Within r²SCAN+rVV10, GaNaTe4Zn2 (I-42m) is found to have a total magnetic moment per atom of 0.0 Bohr magnetons per atom.
Within r²SCAN, ClIZr (C2/m) is found to have a formation energy from the elements of -1.5 eV per atom.
Within the learned potential PET-MAD, at its own relaxed structure and not DFT's, SrC6H (R3m) is found to have an atomic volume predicted by a machine-learning interatomic potential of 10.52 Å^3/atom, an E_f (MLIP) of -0.184 eV per atom and a machine-learning force field (MLFF) energy above rival phases of -16 meV per atom.
CaGaZn (P-6m2) was studied in r²SCAN, where its mass density equals 4.59 g/cm^3, its cohesive energy of the solid equals 2.60 eV per atom and its DOS at EF equals 0.375 per eV per atom.
AcGaH (Cmcm) was studied in r²SCAN, where its total magnetic moment per atom equals 0.0 Bohr magnetons per atom.
Within r²SCAN, of the electrons alone, at long wavelengths, Br2ClInTl2 (P-3m1) is found to have an optical birefringence of 0.036 and a RI of 2.446.
Within r²SCAN, CuO9PTh5 (P-3m1) is found to have a mass density of 9.56 g/cm^3, an E_compound − E_competing phases of 27 meV per atom and a cohesive energy of the solid of 7.57 eV per atom.
LiPt2Cu (Imma) was studied in r²SCAN, where its total magnetic moment per atom equals 0.0 Bohr magnetons per atom.
Within r²SCAN, Ba4Hf3O12Po (I4/m) is found to have a formation energy from the elements of -3.2 eV per atom.
NSr2Tl2 (Pmmn) was studied in rev-vdW-DF2, where its total magnetic moment per atom equals 0.0 Bohr magnetons per atom.
Within PBEsol, from the optical spectrum, Pd2B (P-3m1) (wavelength: 633, thickness: 10) is found to have a Drude plasma energy ħω_p of 6.77 eV.
AgB2Li (R3m) was studied in r²SCAN with the coupling to phonons, where its electronic specific heat coefficient γ calculated with r2SCAN equals 3.85 mJ/(mol K²).
In2LiMg2 (Cmmm) was studied in r²SCAN, where its average volume per atom equals 22 Å^3/atom.
Au2S (Pn-3m) was studied in G₀W₀@r²SCAN (with r²SCAN's spin-orbit coupling added), where its computed minimum direct band gap (G0W0+SOC) equals 2.78 eV and its computed G0W0+SOC direct–fundamental gap difference equals 0.00 eV.
Heusler InPd2Zr was studied in r²SCAN, where its mass density equals 9.76 g/cm^3, its E_compound − E_competing phases equals -28 meV per atom, its cohesive energy of the solid equals 4.82 eV per atom and its DOS at EF equals 0.65 per eV per atom.
When Na2O4S (Fddd) is measured, the density is 2700 kg/m³, or 2.7 g/cm³ (323 to 373 K) and the cohesive energy is 4.26 eV per atom (standard atomization enthalpy). Within r²SCAN+rVV10, Na2O4S-V is found to have a mass density of 2.75 g/cm^3, an E_compound − E_competing phases of -146 meV per atom and a cohesive energy of the solid of 4.40 eV per atom.
BiO4Tc (Cmcm) was studied in r²SCAN, where its total magnetic moment per atom equals 0.0 Bohr magnetons per atom.
Within HSE06, AlGaSb2 (Pmc21) is found to have a computed direct gap Eg^dir of 1.13 eV.
AgInTeS (I212121) was studied in r²SCAN+rVV10, where its total magnetic moment per atom equals 0.0 Bohr magnetons per atom.
Within r²SCAN+rVV10, Ag3As2CsK2 (R-3m) is found to have a formation energy from the elements of -0.5 eV per atom.
Within r²SCAN, F6InSc (R-3) is found to have an average volume per atom of 16 Å^3/atom.
AlO2Pd (R-3m) was studied in isotropic Eliashberg theory in PBEsol, where its isotropic Eliashberg Tc equals 0.0 K.
Within r²SCAN+U, LiNiF3 (Imm2) is found to have an average volume per atom of 11 Å^3/atom.
Within phonons at Γ and the response to a field (r²SCAN), Al4Ga2O9 (P-3c1) (temperature: 300, bands: hse06, carriers: holes, doping: 19) is found to have a static dielectric constant εs (AMSET input) of 11.2.